{"compound": "chalcopyrite CdSiAs2", "space_group": "I-42d", "method": "r2SCAN meta-GGA", "attenuation length at a wavelength of 30.4 nm from time-dependent DFT [nm]": 36.9, "attenuation length at a wavelength of 58.4 nm from time-dependent DFT [nm]": 28.5, "R(30.4 nm) from TDDFT [%]": 0.15, "R(58.4 nm) from TDDFT [%]": 3.4}
{"compound": "IrNa₂Cs₂O₄", "space_group": "C2/m, No. 12", "method": "r2SCAN meta-GGA", "attenuation length at a wavelength of 30.4 nm from time-dependent DFT [nm]": 25.6, "attenuation length at a wavelength of 58.4 nm from time-dependent DFT [nm]": 8.8, "R(30.4 nm) from TDDFT [%]": 0.52, "R(58.4 nm) from TDDFT [%]": 8.7}
{"compound": "C40 CrSi2", "space_group": "P6222", "method": "r2SCAN meta-GGA", "attenuation length at a wavelength of 30.4 nm from time-dependent DFT [nm]": 78.2, "attenuation length at a wavelength of 58.4 nm from time-dependent DFT [nm]": 14.1, "R(30.4 nm) from TDDFT [%]": 0.33, "R(58.4 nm) from TDDFT [%]": 47.4}
{"compound": "Nb₃ZrC₄", "space_group": "R3̄m, No. 166", "method": "r2SCAN meta-GGA", "attenuation length at a wavelength of 30.4 nm from time-dependent DFT [nm]": 7.0, "attenuation length at a wavelength of 58.4 nm from time-dependent DFT [nm]": 6.5, "R(30.4 nm) from TDDFT [%]": 3.34, "R(58.4 nm) from TDDFT [%]": 33.2}
{"compound": "CsCl-type CoSc", "method": "r2SCAN meta-GGA", "attenuation length at a wavelength of 30.4 nm from time-dependent DFT [nm]": 9.0, "attenuation length at a wavelength of 58.4 nm from time-dependent DFT [nm]": 15.7, "R(30.4 nm) from TDDFT [%]": 2.29, "R(58.4 nm) from TDDFT [%]": 3.6}
{"compound": "IrMgY₄", "space_group": "F4̄3m, No. 216", "method": "r2SCAN meta-GGA", "attenuation length at a wavelength of 30.4 nm from time-dependent DFT [nm]": 15.5, "attenuation length at a wavelength of 58.4 nm from time-dependent DFT [nm]": 52.7, "R(30.4 nm) from TDDFT [%]": 1.61, "R(58.4 nm) from TDDFT [%]": 0.20, "absorption length ratio L_abs(30.4 nm)/L_abs(58.4 nm)": 0.29}
{"compound": "TmRuPO", "space_group": "P4/nmm", "method": "r2SCAN meta-GGA", "attenuation length at a wavelength of 30.4 nm from time-dependent DFT [nm]": 9.8, "attenuation length at a wavelength of 58.4 nm from time-dependent DFT [nm]": 10.7, "R(30.4 nm) from TDDFT [%]": 3.4, "R(58.4 nm) from TDDFT [%]": 9.76}
{"compound": "SnZr₂Si₃", "space_group": "C222₁, No. 20", "method": "r2SCAN meta-GGA", "attenuation length at a wavelength of 30.4 nm from time-dependent DFT [nm]": 14.8, "attenuation length at a wavelength of 58.4 nm from time-dependent DFT [nm]": 81.5, "R(30.4 nm) from TDDFT [%]": 1.12, "R(58.4 nm) from TDDFT [%]": 4.3}
{"compound": "Pt₁₂Th₃Sm", "space_group": "P4/mmm, No. 123", "method": "r2SCAN meta-GGA", "attenuation length at a wavelength of 30.4 nm from time-dependent DFT [nm]": 11.4, "attenuation length at a wavelength of 58.4 nm from time-dependent DFT [nm]": 5.2, "R(30.4 nm) from TDDFT [%]": 2.91, "R(58.4 nm) from TDDFT [%]": 17.5}
{"compound": "normal spinel magnesium aluminate", "method": "r2SCAN meta-GGA", "attenuation length at a wavelength of 30.4 nm from time-dependent DFT [nm]": 26.9, "attenuation length at a wavelength of 58.4 nm from time-dependent DFT [nm]": 5.7, "R(30.4 nm) from TDDFT [%]": 0.95, "R(58.4 nm) from TDDFT [%]": 24.0}
{"compound": "CsCl-type CoHf", "method": "r2SCAN meta-GGA", "attenuation length at a wavelength of 30.4 nm from time-dependent DFT [nm]": 7.8, "attenuation length at a wavelength of 58.4 nm from time-dependent DFT [nm]": 15.3, "R(30.4 nm) from TDDFT [%]": 2.7, "R(58.4 nm) from TDDFT [%]": 7.6}
{"compound": "Ir₅CrMo₂", "space_group": "Amm2, No. 38", "method": "r2SCAN meta-GGA", "attenuation length at a wavelength of 30.4 nm from time-dependent DFT [nm]": 9.7, "attenuation length at a wavelength of 58.4 nm from time-dependent DFT [nm]": 3.9, "R(30.4 nm) from TDDFT [%]": 2.15, "R(58.4 nm) from TDDFT [%]": 33.7}